Task: estimate the r2SCAN+D3 result for AgTe3I [Pmna].
Answer: energy of formation -0.11 eV per atom

Task: estimate the r2SCAN result for orthorhombic CsLuBiF7 [Cmcm].
Answer: volume 18.2 Å³ per atom

Q: What does r2SCAN give for Fe3CoP8 [P2/m]?
A: The largest atomic moment is 0.52 μB, the magnetisation is 0.01 T, the size of the spin polarisation at Fermi level is 76 % and the lead of parallel spins over the best other order is 7 meV per magnetic atom.

Q: What does r2SCAN give for monoclinic LiGd2ZnAl2 [C2/m]?
A: The density is 5.98 g/cm³, the energy above competing phases is 35 meV/atom, the cohesive energy is 3.41 eV/atom and the states at Fermi level is 0.39 per eV per atom.

Q: What does r2SCAN give for LaAuGa [I41md]?
A: The density is 9.11 g/cm³ and the states at Fermi level is 0.859 per eV per atom.

Q: What does HSE06 give for Cs2AgAuCl6 [P4/mbm]?
A: The calculated band gap is 1.57 eV.

Task: estimate the r2SCAN result for Re3Be2Si4 [C2].
Answer: density 10.54 g/cm³, cohesive energy 5.83 eV/atom and states at Fermi level 0.24 per eV per atom

Q: What does r2SCAN+rVV10 give for monoclinic Ta2VS6 [Cm]?
A: The spin polarisation of a current along its best direction is 0.0 %, the largest altermagnetic splitting is 0.00 eV and the mean altermagnetic splitting is 0.000 eV.

Task: estimate the r2SCAN+rVV10 result for trigonal K2ThP2 [P-3m1].
Answer: energy of formation -0.90 eV per atom

Task: estimate the HSE06 result for K3P7 [R3m].
Answer: calculated least direct gap 3.05 eV

Task: estimate the r2SCAN result for KCo2Sb2 [I4/mmm].
Answer: largest atomic moment 1.61 μB, magnetisation 0.00 T, size of the spin polarisation at Fermi level 0.0 % and lead of parallel spins over the best other order -66 meV per magnetic atom

Q: What does HSEsol give for monoclinic indium oxychloride [C2/m]?
A: The calculated band gap is 3.75 eV.